DFT results

- Cs2GeF6 (cesium hexafluorogermanate) [Fm-3m]: DFT-r2SCAN crystal density 4.15 g/cm3, signed distance to the hull of all other phases (positive above) -65 meV atom⁻¹, crystal binding energy relative to isolated atoms 4.19 eV atom⁻¹; vs measured: density = 4.1 g/cm³ (I1_1)
- Na4CdP2 [R-3m]: r²SCAN+rVV10 crystal density 2.44 g/cm3, signed distance to the hull of all other phases (positive above) 19 meV atom⁻¹, crystal binding energy relative to isolated atoms 2.29 eV atom⁻¹
- AsF3 (arsenic trifluoride) [P2_12_12_1]: r²SCAN+rVV10 crystal density 3.50 g/cm3, crystal binding energy relative to isolated atoms 3.72 eV atom⁻¹
- LaSiH [Cmcm]: DFT-r2SCAN crystal density 5.12 g/cm3, signed distance to the hull of all other phases (positive above) -79 meV atom⁻¹, crystal binding energy relative to isolated atoms 4.46 eV atom⁻¹, D(EF) 0.15 per eV per atom